DFT results

interfacial diffusion of Ge along the Ti-terminated Ir(111)–TiN(111) coincidence boundary, coincidence-site match of 16:13 surface cells, θ = 13.9°, TiN strain 0.8%, 0.8% by GGA-PBEsol (remark: the same calculation in r2SCAN missed its lab check; an idealized interface) => energy of the substitutional Ge above the most stable state of Ge there 0.00 eV